{"compound": "NiPtCo2", "space_group": "I4/mmm, #139", "system": "(100) plane strained biaxially by -3%", "method": "AM05", "net spin moment [μ_B/atom]": 1.15}